DFT results

α-cristobalite SiO2(101) with 4.9 single silanols per nm², reaction O-SiH2(NMe2)* + NH3 → O-SiH2(NH2)* + HNMe2 (co-reactant's ligand exchange; following O-H* + SiH2(NMe2)2 → O-SiH2(NMe2)* + HNMe2; the grafted Si is bonded to one O of the surface), 1.63 nm² cell
functional: r2SCAN+rVV10
remark: not checked against measurements
adsorption energy before reaction (negative if bound): -0.65 eV
reaction energy (from the separated reactants to the separated products): 0.12 eV
reaction energy (from the separated reactants to the separated products, at the best site found): 0.01 eV
reaction energy (from the separated reactants to the adsorbed products, before desorption): -0.35 eV
desorption energy of the gaseous product: 0.46 eV